First-principles data

formula, method, result
cubic Au(110) on top of orthorhombic FeSi2(110), r²SCAN+rVV10, shortest distance across 2.34 Å; interface dipole 0.03 eV
hexagonal Ru(10-10) on top of cubic Si(100), r²SCAN+rVV10, shortest distance across 2.31 Å; interface dipole 0.27 eV
Pnma TaVO5(100) on Cmc21 Si2N2O(100), r²SCAN+rVV10, shortest distance across 1.61 Å
I4/m Zr5Te4(110) on F-43m GaAs(110), r²SCAN+rVV10, shortest distance across 2.75 Å; interface dipole -0.90 eV
tetragonal MoSi2(001) on top of tetragonal Zr3GeO8(001), r²SCAN+rVV10, shortest distance across 1.63 Å; interface dipole 0.05 eV
monoclinic TaAs2(100) on top of SiC(110) [F-43m], r²SCAN+rVV10, shortest distance across 2.02 Å; interface dipole -0.13 eV
hexagonal Zr(10-10) on top of hexagonal GaN(10-10), r²SCAN+rVV10, shortest distance across 2.03 Å; interface dipole -0.71 eV
tetragonal MnGa(001) on top of tetragonal ThOS(001), r²SCAN+rVV10, shortest distance across 2.56 Å